Calculated properties

Within r2SCAN, Zn8Cr in I4/mmm, no. 139 is found to have a width of hyperbolic range of 0.00 eV and a mean interband ε2 from 800 to 2500 nm of 53.